At the DFT (r2SCAN) level, the (001) facet of sodium tetrathioantimonate in I-43m (d_slab = 10.7 Å) shows an average nearest-neighbor distance ⟨dNN⟩ of 2.561 Å, a film thickness (nucleus to nucleus) of 9.973 Å and a minimum nearest-neighbour distance of 2.337 Å.

According to DFT (PBEsol), the (110) facet of GaRhNb2 in Pmmm (d_slab = 4.6 Å) has an average nearest-neighbor distance ⟨dNN⟩ of 2.653 Å, a film thickness (nucleus to nucleus) of 3.096 Å and a minimum nearest-neighbour distance of 2.633 Å.

At the DFT (PBEsol) level, a (001) thin film of CuBa2O3 (~13 Å thick, indexed on the ordered crystal's axes, outermost Ba replaced by Ca) shows an average nearest-neighbor distance ⟨dNN⟩ of 2.126 Å, a separation of the outermost nuclei along the surface normal of 10.17 Å and a substituent–host nearest-neighbor distance in the film of 2.425 Å.

According to DFT (PBEsol), a (110) film of MoNi (about 11 Å thick ({100} on the underlying cubic axes), with Ag for the outermost Ni) has an average nearest-neighbor distance ⟨dNN⟩ of 2.545 Å, a separation of the outermost nuclei along the surface normal of 10.40 Å and a substituent–host nearest-neighbor distance in the film of 2.715 Å.

At the DFT (PBEsol) level, the (11-20) facet of ordered AlAs0.2Sb0.8 in R3m (d_slab = 4.3 Å) shows an average nearest-neighbor distance ⟨dNN⟩ of 2.560 Å, a film thickness (nucleus to nucleus) of 2.847 Å and a minimum nearest-neighbour distance of 2.406 Å.

At the DFT (r2SCAN) level, a (001) thin film of magnesium monoxide (approx. thickness 8 Å, Ni instead of the outermost Mg) shows an average nearest-neighbor distance ⟨dNN⟩ of 2.061 Å, a separation of the outermost nuclei along the surface normal of 6.264 Å and a substituent–host nearest-neighbor distance in the film of 2.067 Å.

At the DFT (PBEsol) level, the (101) facet of beta-Zn2BaAs2 (d_slab = 7.8 Å) shows an average nearest-neighbor distance ⟨dNN⟩ of 2.635 Å, a film thickness (nucleus to nucleus) of 6.753 Å and a minimum nearest-neighbour distance of 2.408 Å.

At the PBE+D3(BJ) level, a 2D form of monoclinic indium(II) selenide (4-layer) shows an average nearest-neighbor distance ⟨dNN⟩ of 2.684 Å, a separation of the outermost nuclei along the surface normal of 16.65 Å and a mean interlayer d-spacing of 4.465 Å.

According to DFT (PBEsol), a (110) thin film of SnHfS4 (around 8 Å thick, {100} surface in the parent cubic setting, substitutional Se on the outermost S sites) has an average nearest-neighbor distance ⟨dNN⟩ of 2.453 Å, a separation of the outermost nuclei along the surface normal of 6.148 Å and a substituent–host nearest-neighbor distance in the film of 2.513 Å.

According to DFT (PBE), the (110) facet of clausthalite (lead monoselenide) (d_slab = 8.7 Å) has an average nearest-neighbor distance ⟨dNN⟩ of 2.883 Å, a film thickness (nucleus to nucleus) of 6.473 Å and a minimum nearest-neighbour distance of 2.876 Å.

According to DFT (PBEsol), the (110) facet of ordered Hf0.5Ti0.5Si2 in F222 (d_slab = 6.3 Å) has an average nearest-neighbor distance ⟨dNN⟩ of 2.482 Å, a film thickness (nucleus to nucleus) of 5.608 Å and a minimum nearest-neighbour distance of 2.415 Å.

According to DFT (PBEsol), the (100) facet of CdTi in P4/nmm (d_slab = 7.2 Å) has an average nearest-neighbor distance ⟨dNN⟩ of 2.751 Å, a film thickness (nucleus to nucleus) of 5.910 Å and a minimum nearest-neighbour distance of 2.604 Å.

According to DFT (PBEsol), the (11-20) surface of B2NP in R3m (13.0 Å film) has an average nearest-neighbor distance ⟨dNN⟩ of 1.646 Å, a film thickness (nucleus to nucleus) of 12.41 Å and a minimum nearest-neighbour distance of 1.482 Å.

According to DFT (PBE), the (0001) surface of A-type Y2O3 in P-3m1 (11.8 Å film) has an average nearest-neighbor distance ⟨dNN⟩ of 2.284 Å, a film thickness (nucleus to nucleus) of 10.15 Å and a minimum nearest-neighbour distance of 2.206 Å.

At the DFT (PBE) level, the (100) facet of NiPtGeSi in P2_1 (d_slab = 9.7 Å) shows an average nearest-neighbor distance ⟨dNN⟩ of 2.410 Å, a film thickness (nucleus to nucleus) of 8.327 Å and a minimum nearest-neighbour distance of 2.354 Å.

According to r²SCAN+rVV10, a 2D form of ordered W0.5Mo0.5Se0.5Te1.5 in P2_1/m (1L) has an average nearest-neighbor distance ⟨dNN⟩ of 2.628 Å, a separation of the outermost nuclei along the surface normal of 3.678 Å, an a-axis length of 3.486 Å and a b of 6.026 Å.